Computed values

When Ru_6 cluster on uncovered β-Mo2N(001) (not reacted with the substrate) is calculated with PBEsol (remark: the same calculation in r2SCAN+rVV10 missed its lab check; a larger cell may hold a lower, longer shape; the flat form isn't level), the energy of the heaped or upright form less the flat-lying form is -0.21 eV.
When a Ga atom (bonded to 5 O; 3.84 Å from the defect) at interstitial H (charge -1; as a hydroxyl; nearest metals Zn at 2.4 Å, Zn at 2.4 Å, Ga at 2.5 Å, In at 2.9 Å and Ga at 2.9 Å) in a-InGaZnO4 (low density, 5.53 g/cc) is calculated with r²SCAN (remark: not checked against measurements; a learned potential made the glass; metals trap two of the electrons, and in HSE06 such forms are almost never as stable as charge +1; includes a lasting rearrangement of the glass; without the cell's charged background, about 0.2 eV higher per unit of positive charge; with the core hole its sign may differ), the initial-state contribution to the Ga 1s binding energy shift from the average over Ga atoms in the defect-free film is 0.03 eV and the Ga 1s BE shift (initial state only, same atom, defective minus pristine) is 0.01 eV.
We ran HSE06 (relaxed in HSE06) on N on O's site in amorphous In-Ga-Zn oxide (In:Ga:Zn = 1:4:1) (at an O site originally bonded to Ga at 1.88 Å, Ga at 1.89 Å, Ga at 2.00 Å) (remark: a learned potential made the glass; not checked against measurements, and a related check on crystals missed; one site in one model; may include the glass's own relaxation; includes a lasting rearrangement of the glass) and found that its (+/0) level's depth below the conduction band minimum is 1.35 eV, its (+/-) level relative to the valence band maximum is 1.57 eV and its (+/0) level relative to the valence band maximum is 1.72 eV.
When the H_i defect in monoclinic zirconium dioxide [P21/c, monoclinic] (charge 0, spin 1/2, about C1 symmetry, nucleus: O with 4 Zr at 2.15 to 2.26 Å, 3.88 Å from the atom with the most spin) is calculated with HSE06 (remark: this charge is never the stable one), the ¹⁷O principal hyperfine coupling constant (smallest in magnitude) is 1.91 MHz, the ¹⁷O HFC principal value A_ii (second largest in magnitude) is 2.14 MHz, the largest-magnitude principal value of the ¹⁷O hyperfine tensor is -6.47 MHz and the core spin-polarisation contribution to A_iso(¹⁷O) is 1.75 MHz.
When the oxo-transfer reaction WOCl4 + CO → WCl4 + CO2 in the gas phase is calculated with PBE0-D3(BJ)//ωB97X-D3(BJ) (remark: the same calculation in ωB97M-V missed its lab check on activation energies; a far lower saddle may exist; strong spin-orbit coupling is left out), the ΔH‡(298 K) relative to separated reactants on the triplet surface is 307.6 kJ/mol.
When O_i diffusion in Ni3Al (trinickel aluminide) [Pm-3m, cubic] is calculated with PBEsol on rescaled r2SCAN geometries (remark: not checked against measurements; run without spin, though r2SCAN would give the crystal moments), the E_m (3D diffusion, without ZPE) is 0.89 eV and the migration energy E_m for three-dimensional diffusion including r2SCAN ZPE is 0.88 eV.
When w-GaN:Dy with Dy at 8.33% of cation sites (zero pressure, single Ga44Dy4N48 SQS realization, uniform (no nucleation or domain walls) switching through the layered hexagonal structure) is calculated with r2SCAN+rVV10 (remark: 4f levels left out), the transition-state cell volume normalised by the number of cation sites is 23.09 Å3, the lattice parameter ratio c/a of the transition-state structure is 1.401 and the computed band gap (at the transition state) is 1.75 eV.
We ran RPBE on the Σ57 (871)[-111] symmetric tilt grain boundary in fcc Cu (remark: not checked against measurements; a lower structure may exist; the work of separation may be too high; may not be converged; may depend on the cell's size) and found that its work of separation into two free surfaces is 2.20 J m-2.